We ran PBEsol+D3(BJ) on an As atom occupying a S lattice site (As_S) (5-fold site) in Na2GeS3 (P21/c) (1-in-12 replacement) (remark: doubtful: it includes the strain energy of another functional's geometry) and found that its substitutional energy is 2.84 eV.
When a neutral Ga-on-Al antisite (Ga_Al) (site 2 of 3) in Al5GaSb6 (R3) (48-atom supercell, referenced to the pure elements) is calculated with r2SCAN+D3(BJ)-ATM+SOC (remark: doubtful: it includes the strain energy of another functional's geometry), the formation enthalpy is 0.07 eV.
When a neutral Pt vacancy (site 3 of 3) in SrPt3 (R-3m) (36-atom cell) is calculated with GGA-PBEsol, the electronic density of states near the Fermi level (within about 0.4 eV) is 0.586 states/eV per atom.
We ran r2SCAN meta-GGA on Ge substituting for In in Pd3In (Pm-3m) (1 in 8) and found that its substitutional energy is 0.57 eV.
We ran r2SCAN meta-GGA on a neutral vacant O site (Vac_O) (site 2 of 4) in LuYGe2O7 (C2) (33 atoms per supercell) and found that its calculated largest Eg near the Fermi energy is 3.643 eV and its calculated energy separation between the highest filled and lowest empty states is 3.643 eV.
We ran HSEsol on PbZrCu2Au4Te8 (Amm2) (remark: doubtful: the run may have ended in a false, metastable or unconverged electronic or spin state) and found that its calculated E_gap is 0.00 eV.
We ran r2SCAN+D3(BJ) on In3GaS4 (Cm) and found that its E_form is -0.74 eV/atom.
When In2Au2Ni3 (R-3m) is calculated with HSE06 hybrid DFT, the electronic density of states near the Fermi level (within about 0.2 eV) is 0.392 states/eV per atom.